Simulation summary

the gas-phase reaction RuO4 + Si(OOH)(OSiH3)3 → RuO3(OOSi(OSiH3)3)(OH), second reactant: a molecular model of a hydroperoxide; surface modeled: silica | ωB97M-V//ωB97X-D3(BJ) (remark: not checked against measurements; a species has a lower, rearranged form) | ΔH of reaction at 298 K: 74.1 kJ mol⁻¹ | reaction Gibbs free energy (T = 100 °C, p = 1 bar): 145.1 kJ mol⁻¹ | reaction Gibbs free energy (T = 200 °C, p = 1 bar): 164.7 kJ mol⁻¹ | reaction Gibbs free energy (T = 300 °C, p = 1 bar): 184.2 kJ mol⁻¹ | reaction Gibbs free energy (T = 400 °C, p = 1 bar): 203.5 kJ mol⁻¹
gas-phase reaction SiCl2I2 → SiCl2 + I2 | r²SCAN-D4//PBE0-D3(BJ) (remark: not checked against measurements) | molar reaction enthalpy at 298 K: 295.7 kJ mol⁻¹
the gas-phase reaction Hf(CH3O)3Cp + cyclo[OSiH2OSiH2OSiH2] → Hf(OSiH2OSiH2OSiH2(cyclo[CHCHCHCHCH]))(CH3O)3, second reactant: a molecular model of a siloxane ring of three Si; surface modeled: silica | ωB97M-V//ωB97X-D3(BJ) (remark: not checked against measurements; the new group bends back onto the metal, which a surface may not allow) | ΔH of reaction at 298 K: 25.4 kJ mol⁻¹ | reaction Gibbs free energy (T = 100 °C, p = 1 bar): 92.0 kJ mol⁻¹ | reaction Gibbs free energy (T = 200 °C, p = 1 bar): 110.3 kJ mol⁻¹ | reaction Gibbs free energy (T = 300 °C, p = 1 bar): 128.4 kJ mol⁻¹ | reaction Gibbs free energy (T = 400 °C, p = 1 bar): 146.3 kJ mol⁻¹
gas-phase silyl group transfer between TaF₅ and SiHCl₃ producing Ta(SiCl₃)F₄ and HF | CCSD(T)//ωB97X-D3(BJ) (remark: not checked against measurements) | ΔH of reaction at 298 K: 180.1 kJ mol⁻¹